Computed values

crystal & symmetry & system & method & remark & work function [eV] & observed \\
\hline
Hf2TiNi2 & Immm & (001) surface, 4.2 Å film & LDA & - & 3.61 & - \\
RuB(10$\bar{1}$0) & #194 & 9.8 Å film & vdW-DF-C09 & - & 5.16 & - \\
SrHfPd$_2$(110) & #123 & 9.6 Å film & r2SCAN & - & 2.86 & - \\
Mn$_3$Fe$_3$Ni$_4$(110) & #123 & 3.5 Å film & HSE06 & - & 4.12 & - \\
Ag$_5$Cu(11$\bar{2}$0) & #164 & 8.5 Å film & PBEsol & doubtful & 4.33 & - \\
CeAl(110) & #63 & 8.6 Å film & PBEsol & - & 3.01 & - \\
W3GeSi5 & I4mm & (110) surface, 4.6 Å film & r2SCAN & - & 4.43 & - \\
bcc Ta(001) & - & 11.5 Å film & HSEsol & - & 3.89 & work function = 4.15 eV (single crystal, (001) face) \\
TaWS$_2$Se$_2$ & - & As incorporated on the Se sublattice (next to 1 Ta and 2 W) in a sheet, 1 in 12 & PBEsol & doubtful & 5.69 & - \\
Co$_2$Ni & - & slab model of the (001) surface, about 10 Å thick ({100} on the underlying cubic axes), with Ru for the outermost Co & HSEsol & doubtful & 4.73 & - \\
GeSiC(100) & #119 & 5.0 Å film & PBEsol & - & 4.96 & - \\
Ca$_2$YAg(110) & #99 & 12.9 Å film & r2SCAN & - & 2.93 & - \\
TaWC$_2$(11$\bar{2}$0) & #187 & 4.4 Å film & r2SCAN+SOC & - & 4.35 & - \\
ScPd$_7$As$_2$(100) & #139 & 4.0 Å film & r2SCAN+D3(BJ) & - & 4.44 & - \\
SrCaGe(10$\bar{1}$0) & #189 & 20.8 Å film & AM05 & - & 0.85 & - \\
In2Ga4Te5Se & - & I substituting for Te (site 3 of 5) in a sheet, 1 in 15 & PBEsol & doubtful & 3.67 & - \\
Ta$_2$NbSi$_2$(100) & #127 & 10.0 Å film & MS-B86bl & - & 4.33 & - \\
Fe$_4$Pt$_2$Pd$_3$(100) & #12 & 16.0 Å film & HSE06 & - & 4.22 & - \\
Hf$_3$Zn$_2$(101) & #123 & 6.3 Å film & HSE06 & - & 4.10 & - \\
YScSb & P4/nmm & (100) surface, 8.6 Å film & HSE06 & - & 3.52 & - \\
Y$_2$CoAl(110) & #123 & 9.6 Å film & PBEsol & - & 3.41 & - \\
In$_2$AlPAs$_2$(10$\bar{1}$0) & #164 & 10.0 Å film & r2SCAN+SOC & - & 4.43 & - \\
Mg$_4$ZnSn$_3$(110) & #123 & 6.8 Å film & PBEsol & - & 3.96 & - \\
VW2Cr3 & P4/mmm & (110) surface, 8.4 Å film & r2SCAN & - & 4.86 & - \\